r²SCAN run on amorphous InGaZnO4, Zn atom (neighbours O at 1.90, 2.11, 2.12, 2.14 and 2.18 Å; nearest metal Ga at 2.82 Å), defect-free, quenched sample 2 (remark: not checked against measurements; a learned potential made the glass) finished: initial-state Zn 1s core-level shift (CLS) from the mean Zn binding energy in the defect-free film = 0.04 eV